Crystal	Symmetry	Case	Method	Remark	Result
MgF$_2$ (magnesium fluoride)	P4$_2$/mnm	rutile type, shear system (010)[001], other stress components held at zero	r2SCAN	-	strain energy (at 38.5% shear strain) 242.2 meV/atom; strain energy (at 40.2% shear strain) 260.6 meV/atom; strain energy (at 42% shear strain) 278.8 meV/atom
Ge (germanium)	Fd$\bar{3}$m	ordered alloy with Ga substituting for 1 of 16 Ge atoms, electrically neutral R3m cell of Ge$_{15}$Ga, tensile test along [111], fully relaxed apart from the imposed strain	r2SCAN	-	strain energy (at 1% tensile strain) 0.9 meV/atom; strain energy (at 2.5% tensile strain) 5.6 meV/atom; strain energy (at 5% tensile strain) 22.0 meV/atom; strain energy (at 7.5% tensile strain) 48.4 meV/atom; strain energy (at 10% tensile strain) 83.2 meV/atom; strain energy (at 12.5% tensile strain) 125.0 meV/atom
LiNbO$_3$ (lithium niobate)	R3c	LiNbO$_3$ structure, (11$\bar{2}$0) biaxial tension, equal in-plane strains, zero out-of-plane normal stress	r2SCAN	past the first instability in r2SCAN	strain energy (at 16% biaxial strain) 226.0 meV/atom
ZrN (zirconium nitride)	Fm$\bar{3}$m	under uniaxial tension along [221], all other stress components relaxed	r2SCAN	-	strain energy (at 1% tensile strain) 1.3 meV/atom; strain energy (at 2.5% tensile strain) 7.8 meV/atom; strain energy (at 5% tensile strain) 30.7 meV/atom; strain energy (at 7.5% tensile strain) 67.2 meV/atom; strain energy (at 10% tensile strain) 116.3 meV/atom; strain energy (at 12.5% tensile strain) 176.4 meV/atom
Pt$_2$Si (diplatinum silicide)	I4/mmm	fully relaxed (011)[11$\bar{1}$] shear deformation	r2SCAN	past the peak, where the crystal may have given way	strain energy (at 5.7% shear strain) 10.9 meV/atom
GaP	F-43m	in shear on (111) along [-1-12], other stresses relaxed	r2SCAN	-	strain energy (at 21% shear strain) 151.8 meV/atom; strain energy (at 24.5% shear strain) 206.8 meV/atom; strain energy (at 28% shear strain) 267.6 meV/atom; strain energy (at 30.2% shear strain) 307.2 meV/atom; strain energy (at 31.5% shear strain) 330.5 meV/atom; strain energy (at 33.2% shear strain) 361.3 meV/atom
Ga$_2$O$_3$ (gallium(III) oxide)	R$\bar{3}$c	corundum-type, [0001] tensile loading, remaining stresses kept at zero	r2SCAN	past the first instability in r2SCAN	strain energy (at 12.5% tensile strain) 137.8 meV/atom; strain energy (at 15% tensile strain) 195.3 meV/atom; strain energy (at 17.5% tensile strain) 260.6 meV/atom; strain energy (at 20% tensile strain) 330.6 meV/atom; strain energy (at 21.2% tensile strain) 365.9 meV/atom; strain energy (at 22.5% tensile strain) 399.4 meV/atom
Ru (ruthenium)	P6$_3$/mmc	fully relaxed (11$\bar{2}$2)[$\bar{1}$$\bar{1}$23] shear deformation	r2SCAN	-	strain energy (at 1.4% shear strain) 1.8 meV/atom; strain energy (at 3.5% shear strain) 11.4 meV/atom; strain energy (at 7% shear strain) 45.3 meV/atom
BaTiO$_3$ (BTO)	P4mm	tetragonal perovskite, pulled along [101] with every other stress component zero	r2SCAN	in r2SCAN the structure is unstable, or nearly so, even before it's strained; past the peak, where the crystal may have given way	strain energy (at 12.8% tensile strain) 54.4 meV/atom
AlSb (aluminum antimonide)	F$\bar{4}$3m	fully relaxed (111)[11$\bar{2}$] shear deformation	r2SCAN	-	strain energy (at 1.4% shear strain) 0.5 meV/atom; strain energy (at 3.5% shear strain) 2.9 meV/atom; strain energy (at 7% shear strain) 11.3 meV/atom; strain energy (at 10.5% shear strain) 24.5 meV/atom; strain energy (at 14% shear strain) 42.0 meV/atom; strain energy (at 17.5% shear strain) 63.0 meV/atom
TiB$_2$ (titanium diboride)	P6/mmm	AlB$_2$ prototype, fully relaxed shear in the (10$\bar{1}$0)[$\bar{1}$2$\bar{1}$0] slip system	r2SCAN	-	strain energy (at 21% shear strain) 335.7 meV/atom; strain energy (at 24.5% shear strain) 444.7 meV/atom; strain energy (at 28% shear strain) 559.4 meV/atom; strain energy (at 29.8% shear strain) 614.8 meV/atom; strain energy (at 30.6% shear strain) 640.9 meV/atom; strain energy (at 31.5% shear strain) 663.1 meV/atom
WSi$_2$ (tungsten disilicide)	I4/mmm	C11b-type, [111] tensile loading, transverse and shear stresses relaxed	r2SCAN	-	strain energy (at 1% tensile strain) 2.2 meV/atom; strain energy (at 2.5% tensile strain) 13.1 meV/atom; strain energy (at 5% tensile strain) 49.4 meV/atom; strain energy (at 7.5% tensile strain) 103.3 meV/atom; strain energy (at 10% tensile strain) 170.0 meV/atom
TaAl$_3$ (tantalum trialuminide)	I4/mmm	D0₂₂ structure, equibiaxial tensile loading of the (100) plane, plane normal stress-free	r2SCAN	-	strain energy (at 0.8% biaxial strain) 1.8 meV/atom; strain energy (at 2% biaxial strain) 11.0 meV/atom; strain energy (at 4% biaxial strain) 41.5 meV/atom; strain energy (at 6% biaxial strain) 87.9 meV/atom; strain energy (at 8% biaxial strain) 145.9 meV/atom
In2O3	Ia-3	bixbyite-type structure, in shear on (011) along [100], other stresses relaxed	r2SCAN	-	strain energy (at 1.4% shear strain) 0.5 meV/atom; strain energy (at 3.5% shear strain) 3.2 meV/atom; strain energy (at 7% shear strain) 13.0 meV/atom; strain energy (at 10.5% shear strain) 29.1 meV/atom; strain energy (at 14% shear strain) 51.3 meV/atom; strain energy (at 17.5% shear strain) 79.2 meV/atom
ZrC	Fm-3m	in shear on (111) along [11-2], other stresses relaxed	r2SCAN	-	strain energy (at 1.4% shear strain) 1.4 meV/atom; strain energy (at 3.5% shear strain) 8.9 meV/atom; strain energy (at 7% shear strain) 35.8 meV/atom; strain energy (at 10.5% shear strain) 80.4 meV/atom; strain energy (at 14% shear strain) 142.1 meV/atom
GaAs (gallium arsenide)	F$\bar{4}$3m	ordered alloy with Sb substituting for 1 of 8 As atoms, electrically neutral F$\bar{4}$3m cell of Ga$_8$As$_7$Sb, tensile test along [111], fully relaxed apart from the imposed strain	r2SCAN	-	strain energy (at 15% tensile strain) 167.5 meV/atom; strain energy (at 16.2% tensile strain) 189.2 meV/atom; strain energy (at 17.5% tensile strain) 210.2 meV/atom
CdTe (cadmium telluride)	F$\bar{4}$3m	fully relaxed (110)[1$\bar{1}$0] shear deformation	r2SCAN	-	strain energy (at 42% shear strain) 136.3 meV/atom; strain energy (at 45.5% shear strain) 159.4 meV/atom
CuI (copper iodide)	F$\bar{4}$3m	under uniaxial tension along [110], all other stress components relaxed	r2SCAN	past the first instability in r2SCAN	strain energy (at 17.5% tensile strain) 82.7 meV/atom; strain energy (at 20% tensile strain) 100.6 meV/atom; strain energy (at 22.5% tensile strain) 118.1 meV/atom; strain energy (at 25% tensile strain) 135.0 meV/atom
AlP (aluminum phosphide)	F$\bar{4}$3m	fully relaxed (111)[$\bar{1}$$\bar{1}$2] shear deformation	r2SCAN	-	strain energy (at 1.4% shear strain) 0.5 meV/atom; strain energy (at 3.5% shear strain) 3.4 meV/atom; strain energy (at 7% shear strain) 14.1 meV/atom; strain energy (at 10.5% shear strain) 32.6 meV/atom; strain energy (at 14% shear strain) 59.6 meV/atom; strain energy (at 17.5% shear strain) 95.4 meV/atom
V$_2$AlC (vanadium aluminum carbide)	P6$_3$/mmc	MAX phase, (0001)[2$\bar{1}$$\bar{1}$0] shear, other stresses relaxed	r2SCAN	-	strain energy (at 15.8% shear strain) 119.9 meV/atom; strain energy (at 17.5% shear strain) 138.7 meV/atom
HfO2	Pca21	polar orthorhombic structure, axes b < c < a, in tension along [100], other stresses relaxed	r2SCAN	-	strain energy (at 1% tensile strain) 1.1 meV/atom; strain energy (at 2.5% tensile strain) 6.8 meV/atom; strain energy (at 3.8% tensile strain) 14.4 meV/atom; strain energy (at 4.4% tensile strain) 18.9 meV/atom; strain energy (at 5% tensile strain) 23.6 meV/atom
CoSi (cobalt monosilicide)	P2$_1$3	B20 structure, loaded in tension along [100] under uniaxial stress	r2SCAN	-	strain energy (at 30% tensile strain) 353.4 meV/atom
ZrB$_2$ (zirconium diboride)	P6/mmm	AlB$_2$-type phase, stretched in the [2$\bar{1}$$\bar{1}$0] direction under uniaxial stress conditions	r2SCAN	past the first instability in r2SCAN	strain energy (at 12.5% tensile strain) 208.8 meV/atom; strain energy (at 15% tensile strain) 285.0 meV/atom; strain energy (at 17.5% tensile strain) 367.4 meV/atom; strain energy (at 20% tensile strain) 454.0 meV/atom; strain energy (at 22.5% tensile strain) 543.3 meV/atom; strain energy (at 25% tensile strain) 633.8 meV/atom